Q: What does RPBE give for the (111) surface of LaOs2B2 [Fddd] (remark: on (111), nearest to B and Os)?
A: The Ea(N2(g) dissociative adsorption, RPBE) is 0.32 eV, the dissociation barrier of adsorbed N2 (RPBE) is 1.37 eV, the ETS for N2 dissociation in RPBE is 0.32 eV and the DFT-RPBE energy of side-by-side N2 dissociation products is -1.12 eV.

Q: What does r2SCAN+rVV10 give for AcAlN2 [I-42d]?
A: The volume per atom is 15 Å³/atom.

Q: What does DFT-r2SCAN give for Sm3Y2Pd2Sb [Fmm2] (remark: 4f levels left out)?
A: The calculated electronic band gap is 0.0 eV.

Q: What does r2SCAN+rVV10 give for Ca4CdO5 [I4/m]?
A: The heat of formation is -2.9 eV/atom.

Task: estimate the DFT-PBE result for beta-ThAs2.
Answer: density ρ 8.72 g/cm^3, decomposition energy (negative if stable) 8 meV atom⁻¹, atomization energy per atom 5.12 eV/atom and Fermi-level density of states 0.35 per eV per atom

Task: estimate the vdW-DF3-opt2 result for HfP2S6 [R3].
Answer: density ρ 3.49 g/cm^3 and decomposition energy (negative if stable) -7 meV atom⁻¹

Q: What does DFT-r2SCAN give for Ba2Cu3Si [P6/mmm]?
A: The density ρ is 5.45 g/cm^3, the decomposition energy (negative if stable) is 115 meV atom⁻¹, the atomization energy per atom is 3.51 eV/atom and the Fermi-level density of states is 0.53 per eV per atom.

Q: What does r2SCAN give for the Ag–GaAs(110) junction with 2 ML of MgS inserted at the interface?
A: The n-type Schottky barrier height is 1.27 eV.

Q: What does DFT-r2SCAN give for AcPtInSn2 [Imm2]?
A: The calculated electronic band gap is 0.0 eV.

Q: What does DFT-r2SCAN give for the (210) surface of DyMgSi [Pnma]?
A: The work function φ is 3.8 eV.

Q: What does DFT-r2SCAN give for the (10-1) face of Pb5Sn4Te10 [C2/m]?
A: The surface energy σ is 0.3 J m⁻².

Q: What does HSE (33% exact exchange) defect energies in mass action give for GaSb–GaAs alloy (10% GaAs) doped with Zn to 10^18.85 cm⁻³, grown at 400 °C, anion share 0.7 and a hydrogen partial pressure of 10^−1 bar, with a post-growth anneal at 400 °C?
A: The log10 of the hole concentration in cm⁻³ is 18.85 and the chemical-potential supersaturation is -0.472 eV.